Computed values

BF₃ adsorbate on a clean Cu₂O(111) substrate (not dissociated, surface concentration 0.81E14 cm-2) was studied in r2SCAN+rVV10, where its shortest bond from adsorbate F to surface Cu equals 1.94 Å, its shortest bond from adsorbate B to surface O equals 1.51 Å and its largest change in B-F bond length on adsorption equals 0.194 Å.